## monoclinic Y₂ZnZrO₆ (P2₁/c)
PBE results
mean distance d_avg of the 4 nearest atoms from the Zn site: 2.070 Å